Computed values

Task: estimate the AM05 result for fluorite-type CoSi$_2$ [No. 225].
Answer: density of states within about 0.2 eV of the Fermi energy 0.337 states/eV per atom, mean magnitude of the group velocity on the Fermi surface 7.559 10⁵ m/s, direction-averaged Drude plasma frequency 6.477 eV and orientationally averaged ρλ figure of merit 9.188 10⁻¹⁶ Ω m²
Measurements on CoSi2 (Fm-3m) find a plasma energy of 5.8 eV (optical).